With r²SCAN, we obtain for CaAlAg₄ in F4̄3m a calculated energy band gap of 0.0 eV.
With LAK, we obtain for SrCaRu₄P₄ in Cmmm a calculated energy band gap of 0.0 eV.
Calculations on Mg3HgO4 in P3m1 with PBEsol+D3 yield a calculated energy band gap of 0.2 eV.
With rev-vdW-DF2, we obtain for MgZn₄Se₂Te₃ in R3m (-2% uniaxial strain along [1-100]) a calculated energy band gap of 0.4 eV.
Calculations on Hf₂CS in R3m with HSE06 yield a calculated energy band gap of 0.0 eV.
With r2SCAN50, we obtain for Zn5S2Se2Te in R3m a calculated energy band gap of 3.7 eV.
With HSE06, we obtain for SnGe in P-6m2 (-3% uniaxial strain along [0001]) a calculated energy band gap of 0.0 eV.
With PBEsol, we obtain for Ba₂CuAu in P6₃/mmc (+1.5% uniaxial strain along [1-100]) a calculated energy band gap of 0.0 eV.
With MS2, we obtain for Ca₃MgSe₄ in P4̄3m a calculated energy band gap of 3.2 eV.
Calculations on Ti₆ZnTe₂ in P6̄2m with HSE06 yield a calculated energy band gap of 0.0 eV.
Measurements on Hf2InC (211 MAX phase, P63/mmc) find a band gap of 0 eV (a metal, no gap). Calculations on Hf₂InC in R3̄m with r2SCAN+rVV10 yield a calculated energy band gap of 0.0 eV.
With PBEsol, we obtain for Cs₂N₃I in P4/mbm a calculated energy band gap of 4.1 eV.